Computed values

formula & system & method & remark & ΔE(S→T) [eV] \\
\hline
unsupported 6-cation-layer slab model of the rutile (P42/mnm) SnO$_{2}$ (100) surface & oxygen added in peroxide form, 1 O per side in a 30 Å² (2×1) cell & r²SCAN+rVV10 & not checked against measurements; rough & 2.6 \\